First-principles data

With r2SCAN-L, we obtain for Sn2GeSiO8 (Cmm2, no. 35) a calculated lowest direct band-gap energy E_dir of 1.930 eV. With r2SCAN+rVV10, we obtain for Pt2SSeTe2 (Cm, no. 8) a unit-cell edge length a of 6.694 Å, a unit-cell parameter b of 3.865 Å, a unit-cell parameter c of 10.11 Å, a density of 9.601 g/cm3, a mean NN distance of 2.574 Å and a Se–neighbour distance averaged over the 3 closest atoms of 2.573 Å. Calculations on CuBC4N4 (P-43m) (-4.5% uniaxial strain along [001], other dimensions held) with r²SCAN yield an ε_s of 3.4. Calculations on NiRu (P4/mmm) with r²SCAN yield a V/N of 12.0 Å3/atom. Calculations on ZnCd3STe3 (R3m, no. 160) (under biaxial strain of -1.5% in the (11-20) plane) with HSE yield a calculated lowest direct band-gap energy E_dir of 1.162 eV, an elastic strain energy of 3.470 meV/atom and a mean biaxial stress (tension positive) of -1.194 GPa. Calculations on CdZn3SeTeS2 (Pmm2) with GGA-PBEsol yield a m_e* of 0.11 m₀. Calculations on NiFeZr4 (P4/mmm, no. 123) with HSE yield a magnetization M of 0.51 Bohr magnetons per atom. With r²SCAN, we obtain for AlCu2BSe4 (I-4, no. 82) (ε = +3% along [001], all other strain components zero) (remark: without LO-TO splitting) an ω_max(Γ) of 517 cm^-1.